Computed values

compound & space group & case & theory & cleavage energy [J/m²] \\
\hline
triclinic C$_{3}$NH$_{5}$Br & P$\bar{1}$ & two-dimensional crystal, layer count 2 & HSE06+D3 & 0.2 \\